First-principles data

Within DFT (PBEsol), δ′-Ti2N (I41/amd) (remark: without LO-TO splitting) is found to have a top optical phonon of 653 cm-1.
Within DFT (PBEsol), SrCaAgSb (F-43m) (remark: without LO-TO splitting) is found to have a top optical phonon of 151 cm-1.
Nb₃Au (#223) (+0.5% (110) biaxial strain) was studied in PET-MAD-S 1.6 (machine-learned potential), where its energy relative to the unstrained cell equals 0.381 meV/atom and its mean in-plane stress, positive in tension equals 0.699 GPa.
Within PBEsol+DMFT, LuTi₂Al₃Ga (#42) is found to have a largest lasting moment of a d shell in the paramagnet of 0.319 μB, a largest instantaneous moment of a d shell of 1.676 μB and a mass enhancement of the quasiparticles of 1.211.
GaAl₄Sb₂N₃ (#5) was studied in rSCAN (remark: doubtful: it includes the strain energy of another functional's geometry), where its energy of formation equals -0.6 eV/atom.
YAg2In4 (P4/mmm) (on the lattice of ScAg2In4) was studied in DFT (r2SCAN), where its phonon-limited resistivity at 300 K equals 18 μΩ cm.
AgGaSnO₄ (#82) was studied in SevenNet-0 (machine-learned potential), where its shear modulus (Hill average) equals 16.25 GPa, its Young's modulus (Hill average) equals 44.30 GPa, its elastic constant C11 equals 71.57 GPa, its elastic constant C12 equals 46.08 GPa, its elastic constant C13 equals 47.36 GPa and its elastic constant C33 equals 61.49 GPa.
AlB₅Sb₅As (#6) was studied in PET-OMat-S (machine-learned potential), where its bulk modulus equals 88 GPa.